Computed values

compound	space group	case	functional	remark	result	expt.
BaZrN₂	P4/nmm, No. 129	-	AMSET (on r2SCAN's bands)	-	mobility of electrons in the photodiode 60.3 cm²/(V s); mobility of holes in the photodiode 28.1 cm²/(V s)	-
V₅Ge₃	I4/mcm, No. 140	-	r²SCAN	-	energy of formation -0.42 eV per atom	formation enthalpy = -331.8 kJ/mol, or -0.4299 eV/atom (tetragonal, 298 K)
Cu₁₂Al₃Si	P4/mmm, No. 123	(114) surface plane	r²SCAN	-	surface energy 1.42 J/m²	-
Fe₂WO₆	Pbcn, No. 60	-	r2SCAN+U	-	energy of formation -1.91 eV per atom	-
Ta₅N₆	P6₃/mcm, No. 193	(0001) surface plane	GGA-PBEsol	-	surface energy 2.52 J/m²	-
TiNb3O6	R-3	-	r²SCAN	-	density 5.37 g/cm³; energy above competing phases -53 meV/atom; cohesive energy 6.89 eV/atom	-
Ra₂IrO₅	Pnma, No. 62	-	r²SCAN	-	largest atomic moment 1.01 μB; magnetisation 0.00 T; lead of parallel spins over the best other order -63 meV per magnetic atom	-
Hg3ZnS4	I-42m	-	r2SCAN+rVV10	-	volume 23.8 Å³ per atom	-
ZnAl₂GeN₄	I-42m, No. 121	-	r²SCAN	-	volume 10.9 Å³ per atom	-
Hf₆In₂N	Fm-3m, No. 225	(211) surface plane	r²SCAN	-	work function 3.82 eV	-
BaCa2Si3O9	P-1	-	r2SCAN+rVV10	-	shear modulus 46 GPa; Young's modulus 117 GPa	-
Li₂NiO₂F	C2/m, No. 12	-	r2SCAN+U	without scattering by spins	lattice thermal conductivity along a at 300 K by the Boltzmann equation in r2SCAN+U 7.85 W/(m K); lattice thermal conductivity along b at 300 K by the Boltzmann equation in r2SCAN+U 13.95 W/(m K); lattice thermal conductivity along c at 300 K by the Boltzmann equation in r2SCAN+U 2.67 W/(m K); lattice thermal conductivity in its best direction at 300 K by the Boltzmann equation in r2SCAN+U 13.95 W/(m K); mean lattice thermal conductivity with one isotope of each element at 300 K by the Boltzmann equation in r2SCAN+U 8.27 W/(m K)	-
BaMg2F6	P4/mmm	(201) surface	r²SCAN	-	surface energy 0.66 J/m²	-
AlSb	F-43m, No. 216	-	Boltzmann equation in r2SCAN	-	ratio of the best direction's lattice thermal conductivity to the worst's at 300 K by the Boltzmann equation in r2SCAN 1.00; lattice thermal conductivity in its worst direction at 300 K by the Boltzmann equation in r2SCAN 61.50 W/(m K); mean width of the phonons, as a share of their frequency, in r2SCAN at 300 K 0.2 %; mean lattice thermal conductivity at 300 K by the Boltzmann equation in r2SCAN 61.50 W/(m K)	thermal conductivity = 0.56 W/(cm K)
BaCd	Cmcm, No. 63	(111) surface plane	r2SCAN+rVV10	-	work function 2.64 eV	-
Zn2NiSeO6	C2/c	-	r2SCAN+U	the magnetic order is undecided	net moment 0.20 μB per atom	-
GdCuS₂	P2₁/c, No. 14	-	HSE	-	computed band gap 2.19 eV	-
CaFeOSe	Pnma, No. 62	-	r2SCAN, Reuss's bound at 300 K	-	Reuss bulk modulus at 300 K by r2SCAN 62.4 GPa	-
Y₄Ni₃Zn	Pmm2, No. 25	-	r2SCAN, Reuss's bound at 300 K	-	Reuss bulk modulus at 300 K by r2SCAN 70.8 GPa	-
AgGa₃As₂Te₂	P-4m2, No. 115	-	r2SCAN+rVV10	-	density 5.73 g/cm³; energy above competing phases 34 meV/atom; cohesive energy 3.26 eV/atom	-
HfZr5Si4	P4/m	-	the bands' velocities (r2SCAN, with PBEsol's spin-orbit correction)	-	plasma energy in r2SCAN, with any correction for spin-orbit coupling 3.37 eV	-
YZnAsO	P4/nmm	-	HSE	-	lattice thermal conductivity along a at 300 K by the Boltzmann equation in HSE06 6.53 W/(m K); lattice thermal conductivity along b at 300 K by the Boltzmann equation in HSE06 6.53 W/(m K); lattice thermal conductivity along c at 300 K by the Boltzmann equation in HSE06 2.89 W/(m K); free path beyond which half of the heat is carried at 300 K by the Boltzmann equation in HSE06 15.7 nm; mean lattice thermal conductivity with one isotope of each element at 300 K by the Boltzmann equation in HSE06 5.34 W/(m K); share of the heat-carrying phonons' scattering that is by four-phonon collisions at 300 K by the Boltzmann equation in HSE06 8.2 %	-
Sr₂Ni₅Zn₅	Pmmm, No. 47	-	r²SCAN	-	density 6.99 g/cm³; energy above competing phases 34 meV/atom; cohesive energy 3.03 eV/atom; states at Fermi level 0.44 per eV per atom	-
YIr₂B₂	Fddd, No. 70	-	r²SCAN	-	computed band gap 0.00 eV	-